First-principles data

| Crystal | Space group | Case | Theory | Energy of formation [eV/atom] |
|---|---|---|---|---|
| tetragonal Na3SbS4 | P-421c | - | r2SCAN+rVV10 | -0.94 |
| rhombohedral BaTa$_{2}$O$_{11}$As$_{2}$ | R$\bar{3}$m | - | DFT-r2SCAN | -2.44 |
| hexagonal TlMgSc | P6$_{3}$/mmc | - | DFT-r2SCAN | -0.28 |
| monoclinic VCr$_{2}$O$_{7}$ | P2$_{1}$ | - | r2SCAN+U | -2.01 |
| cubic AlCu$_{4}$ | P2$_{1}$3 | - | DFT-r2SCAN | -0.12 |
| orthorhombic CdTlCl$_{3}$ | Pnma | - | DFT-PBE | -1.12 |
| CdInCl3 | Pm-3m | - | r2SCAN+rVV10 | -1.21 |
| tetragonal LaNaTe$_{4}$ | P4/nbm | - | DFT-r2SCAN | -1.11 |
| CrRe3B2 | Pmc21 | - | DFT-r2SCAN | -0.26 |
| monoclinic AlInEu$_{2}$S$_{5}$ | Cm | - | r2SCAN+rVV10 | -1.64 |
| rhombohedral Os$_{3}$W$_{5}$B$_{2}$C$_{5}$ | R3m | no spin | DFT-r2SCAN | -0.11 |
| CePtAl | Pnma | - | DFT-r2SCAN | -1.11 |
| tetragonal BiSr$_{2}$H | P4/nmm | - | r2SCAN+rVV10 | -1.01 |
| BaBiTeS2 | P21 | - | r2SCAN+rVV10 | -1.14 |
| orthorhombic Os$_{3}$As$_{4}$Te$_{2}$ | Pnnm | - | r2SCAN+rVV10 | -0.20 |
| orthorhombic UB | Amm2 | - | DFT-r2SCAN | -0.39 |
| TlSe-type InKS$_{2}$ | - | - | r2SCAN+rVV10 | -1.15 |
| Cs3Ca2Br7 | I4/mmm | - | r2SCAN+rVV10 | -2.22 |
| monoclinic TcOCl$_{2}$·2H$_{2}$O | C2/m | - | r2SCAN+rVV10 | -1.13 |
| tetragonal CuRhNi$_{4}$Mn$_{2}$ | I4/mmm | - | DFT-PBE | -0.07 |
| tetragonal VFe$_{2}$CuS$_{4}$ | P$\bar{4}$2m | - | DFT-r2SCAN | -0.72 |
| orthorhombic Pb$_{2}$Mg$_{3}$Na$_{2}$ | Ibam | - | DFT-r2SCAN | -0.23 |
| rhombohedral YKO$_{2}$ | R$\bar{3}$m | - | DFT-r2SCAN | -3.02 |
| tetragonal Au$_{5}$EuKSi$_{3}$ | P4mm | - | DFT-r2SCAN | -0.40 |
| rhombohedral TaLaBa$_{2}$O$_{6}$ | R$\bar{3}$ | - | DFT-HSE06 | -3.19 |
| CrNbN | P4/nmm | no spin | DFT-r2SCAN | -0.81 |
| tetragonal HoB$_{2}$C$_{2}$ | P4/mbm | - | DFT-PBE | -0.45 |
| Cs2NiI6 | P-3m1 | - | r2SCAN+rVV10 | -0.82 |
| tetragonal BeLiRbF$_{4}$ | I$\bar{4}$ | - | DFT-r2SCAN | -3.25 |
| monoclinic V$_{2}$MnCdO$_{6}$ | P2$_{1}$/m | - | PBE+U | -2.21 |
| Bi2NBr2F | P-4m2 | - | r2SCAN+rVV10 | -0.81 |
| cubic Rh$_{2}$FeSc | Fm$\bar{3}$m | - | DFT-r2SCAN | -0.61 |